Q: What does ωB97M-V//ωB97X-D3(BJ) give for the gas-phase dissociation ZrMeCl2 → ZrMeCl + Cl (remark: not checked against measurements; a ground state's spin is unsure)?
A: The bond dissociation energy at 0 K is 5.41 eV.

Task: estimate the PBE0-D3(BJ)//ωB97X-D3(BJ) result for the gas-phase dissociation Zn(iPr) → Zn + iPr (remark: not checked against measurements).
Answer: bond dissociation energy at 0 K 0.31 eV

Task: estimate the ωB97M-V//ωB97X-D3(BJ) result for the gas-phase dissociation ZnCp → Zn + Cp (remark: not checked against measurements).
Answer: bond dissociation energy at 0 K 0.65 eV

Task: estimate the PBE0-D3(BJ)//ωB97X-D3(BJ) result for the gas-phase dissociation Nb(NEt2) → Nb + NEt2 (remark: not checked against measurements).
Answer: bond dissociation energy at 0 K 3.33 eV

Q: What does ωB97M-V//ωB97X-D3(BJ) give for the dissociation of OsO3F2 into OsO3F and F in the gas phase (remark: not checked against measurements)?
A: The bond dissociation energy at 0 K is 2.85 eV.

Task: estimate the r²SCAN-D4//ωB97X-D3(BJ) result for the dissociation of MoF5(SH) into MoF4(SH) and F in the gas phase (remark: not checked against measurements).
Answer: bond dissociation energy at 0 K 3.45 eV

Q: What does PBE0-D3(BJ)//ωB97X-D3(BJ) give for the dissociation of CHF2O into COF2 and H in the gas phase (parent molecule: difluoromethoxy radical) (remark: not checked against measurements)?
A: The bond dissociation energy at 0 K is 0.25 eV.

Q: What does r²SCAN-D4//ωB97X-D3(BJ) give for In(OAc)2(g) dissociating to In(OAc)(g) and OAc(g) (remark: not checked against measurements)?
A: The bond dissociation energy at 0 K is 2.04 eV.

Q: What does ωB97M-V//ωB97X-D3(BJ) give for the gas-phase dissociation MeSH → CH2SH + H (parent molecule: methanethiol) (remark: not checked against measurements)?
A: The bond dissociation energy at 0 K is 4.01 eV.

Task: estimate the r²SCAN-D4//ωB97X-D3(BJ) result for the dissociation of SiFBr2 into SiBr2 and F in the gas phase (remark: not checked against measurements).
Answer: bond dissociation energy at 0 K 4.87 eV

Task: estimate the ωB97M-V//ωB97X-D3(BJ) result for the dissociation of PH(CF3) into P(CF3) and H in the gas phase (remark: not checked against measurements).
Answer: bond dissociation energy at 0 K 3.32 eV

Q: What does PBE0-D3(BJ)//ωB97X-D3(BJ) give for La(OH)2(g) dissociating to La(OH)(g) and OH(g) (remark: not checked against measurements)?
A: The bond dissociation energy at 0 K is 5.12 eV.